We ran DFT-HSE06 on rhombohedral As₂CuK₂Rb₃ (R3̄m) and found that its shear modulus (VRH average) is 8.44 GPa, its Hill Young's modulus E_H is 21.87 GPa, its C11 is 34.11 GPa, its C12 is 13.06 GPa, its C13 is 4.99 GPa and its C33 is 46.51 GPa.
We ran DFT-r2SCAN on tantalum substituting for vanadium in hexagonal B₆CrV₂ (P6/mmm) (1 in 12) and found that its mean density of states in a window of roughly ±0.4 eV centred on E_F is 0.373 states/eV per atom, its spin polarization around the Fermi energy is 1.21 %, its cell spin magnetic moment is 9.515 Bohr magnetons and its largest atomic spin magnetic moment is 1.968 Bohr magnetons.
When the (100) surface of LaNiCuAl2 (P4/nmm) (10.6 Å film) is calculated with DFT-HSE06, the calculated energy band gap is 0.00 eV.
We ran PBEsol+D3(BJ) on Sb substituting for Cd (site 3 of 3) in MgCd6Te7 (Cm) (1 in 12) and found that its cell spin magnetic moment is 1 Bohr magnetons and its largest atomic spin magnetic moment is 0.550 Bohr magnetons.